Within hybrid DFT (HSE06), Ag₂InBO₄ in I4̄, no. 82 is found to have a calculated minimum direct energy gap of 1.76 eV and a calculated band gap including spin-orbit coupling of 1.36 eV.
Within DD-r2SCANH with spin-orbit coupling, ordered Ga₀.₈₇₅Al₀.₁₂₅As in F4̄3m, no. 216 is found to have a calculated band-gap energy of 1.39 eV.
The (112̄0) surface plane of SrGa₅ in P6/mmm, no. 191 was studied in r2SCAN+rVV10, where its E_surf equals 0.67 J m-2.
Ga2SnO4 in Ama2 was studied in hybrid DFT (HSE06), where its calculated band-gap energy equals 4.17 eV.
Within DFT (PBEsol), the (101̄1) surface plane of beta-Nb₂N is found to have a workfunction of 3.47 eV.
The (1 3 0) surface plane of gamma-Fe₂WO₆ was studied in r2SCAN+U+rVV10, where its E_surf equals 1.23 J m-2.
Within DFT (r2SCAN), Mn₂Pd₄InSb in R3̄m, no. 166 is found to have a compression modulus of 135 GPa.
Within G0W0 from r2SCAN, CaTaO₄ in P1̄, no. 2 is found to have a calculated QP gap at the G0W0 level of 6.12 eV.
Within r2SCAN+rVV10, ordered CuGaTe₁.₅S₀.₅ in C2, no. 5 is found to have a mass density of 5.76 g/cm³, an energy above the convex hull of competing phases of 29 meV/atom and a cohesive energy (E_coh) of 3.50 eV/atom.
ordered Zr₀.₅Ti₀.₅N in R3̄m, no. 166 was studied in DFT (r2SCAN), where its total magnetic moment per atom equals 0.00 μB per atom.
Within r2SCAN+rVV10, pyrite-type MgSe₂ (remark: no self-trapped carrier was found) is found to have an EST (hole) of 0.00 eV.
Within DFT (r2SCAN), the (1 0 1̄) surface plane of HfTi₃N in C2/m, no. 12 (remark: on (10−1), with the saddle 1.12 eV below the gas) is found to have a r²SCAN barrier height Eb for dissociative chemisorption of gaseous H₂O of 0.00 eV.
Ti2BN in Cmcm was studied in r2SCAN+rVV10, where its modulus of rigidity (G) equals 166 GPa and its modulus of elasticity equals 407 GPa.
ordered CdTe₀.₇₅Se₀.₂₅ in Pmm2, no. 25 was studied in derived from HSE06, and from the study of doping limits (r2SCAN+rVV10, against HSE06's band edges), where its width of the Fermi-level window between the doping limits equals 2.07 eV.
Within DFT (r2SCAN), Lu2RhHg in P4/mmm is found to have a mass density of 12.83 g/cm³, an energy above the convex hull of competing phases of 4 meV/atom, a cohesive energy (E_coh) of 4.40 eV/atom and an electronic DOS g(EF) of 0.58 per eV per atom.
Within RPBE, the (001) surface of Ru3Os2ZnSi4 in P4/mmm is found to have an energy of hydrogen adsorption with the revised Perdew–Burke–Ernzerhof (RPBE) functional of -0.66 eV, a NH₂ adsorption energy (RPBE) of -0.84 eV and a ΔE_H* − ΔE_NH₂* from RPBE of 0.18 eV.
Within DFT (r2SCAN), CuZn₂AlS₄ in I4̄2m, no. 121 (anion: S) is found to have a reaction energy for hydrolysis to H₂S of -1.04 eV per H₂O.
Heusler Co₂FeGe in Fm3̄m, no. 225 was studied in DFT (r2SCAN), where its volume per atom equals 11.6 Å^3/atom.
The (101̄1) surface plane of CaMg₂Sb₂ in P3̄m1, no. 164 was studied in RPBE, where its energy of hydrogen adsorption with the revised Perdew–Burke–Ernzerhof (RPBE) functional equals 1.25 eV.
MnFe₃Si₄ in R3, no. 146 (double counting: fixed, kelvin: 600) was studied in r2SCAN+DMFT at 600 K with a fixed double counting, paramagnetic, where its paramagnetic DMFT band gap equals 0.0 eV.
Li3Ba2NbN4 in C2/c was studied in r2SCAN+rVV10, where its volume per atom equals 15.2 Å^3/atom.
Ni₈Ir in I4/mmm, no. 139 was studied in DFT (r2SCAN), where its maximum local moment m_max equals 0.90 μ_B, its magnetization equals 0.85 T, its absolute spin polarisation at the Fermi level equals 69 % and its energy of the lowest non-ferromagnetic order relative to the ferromagnetic state equals 80 meV per magnetic atom.
Within DFT (r2SCAN), Zn5Se4S in I-4m2 is found to have a hydrogenic donor binding energy of 23.2 meV, a hydrogenic donor radius of 33.2 angstrom and a static permittivity εs in the screened Coulomb potential of a point charge of 9.3.
Ag₃SbSe₂S₂ in C2, no. 5 was studied in r2SCAN+rVV10, where its mass density equals 5.69 g/cm³, its energy above the convex hull of competing phases equals 44 meV/atom and its cohesive energy (E_coh) equals 3.11 eV/atom.
half-Heusler TiPtSn in F4̄3m, no. 216 was studied in r2SCAN+rVV10, where its lowest antisite pair formation energy equals 2.91 eV.
Mg₂CoTa₂O₈ in C2/c, no. 15 was studied in r2SCAN+U, where its total magnetic moment per atom equals 0.00 μB per atom.
Within r2SCAN+rVV10, Y₇Sn₃C₂ in I4/mmm, no. 139 is found to have a volume per atom of 24.7 Å^3/atom.
Within DFT (r2SCAN), Mg₇In₈CrF₄₀ in P1̄, no. 2 (remark: the magnetic order is undecided) is found to have a total magnetic moment per atom of 0.07 μB per atom.
Sn₂OF₅ in C2/m, no. 12 was studied in hybrid DFT (HSE06), where its calculated minimum direct energy gap equals 4.17 eV, its calculated band gap including spin-orbit coupling equals 3.54 eV, its mass density equals 4.94 g/cm³ and its energy above the convex hull of competing phases equals -16 meV/atom.
LiAg₃O₂ in Ibam, no. 72 was studied in DFT (r2SCAN), where its mass density equals 7.18 g/cm³, its energy above the convex hull of competing phases equals -26 meV/atom and its cohesive energy (E_coh) equals 3.31 eV/atom. Measurements on it find a density of 7.04 g/cm³.
The (111) surface of Ti6PtSb in Pm-3 was studied in DFT (r2SCAN), where its E_surf equals 1.89 J m-2.
MgFeGaO₄ in P4₁22, no. 91 was studied in r2SCAN+U, where its volume per atom equals 10.3 Å^3/atom.